Computed values

RPBE on rescaled r²SCAN geometries run on Rh (#225), (111) cleavage with Ni replacing Rh atoms at the fracture plane, Ni areal density 4.0 nm⁻², i.e. 1 per 4 in-plane primitive cells, uncharged cell, interlayer spacing 2.19 Å at the cut (remark: not checked against measurements; may be of another magnetic state) finished: change in unrelaxed cleavage energy per Ni atom with respect to the pristine crystal = -0.08 eV, σ_max of the rigid traction–separation curve (estimated at the r²SCAN peak position) = 28.8 GPa, relative change in maximum cleavage stress with respect to the pristine crystal, estimated at the separation where the r²SCAN traction peaks = -3.2 %